| formula | space group | system | theory | remark | volume [Å³ per atom] |
|---|---|---|---|---|---|
| TaFeGe | P-62m, no. 189 | FM | r2SCAN+rVV10 | doubtful: it relaxed to a cell whose proportions differ from the given one's by over 8% | 14.1 |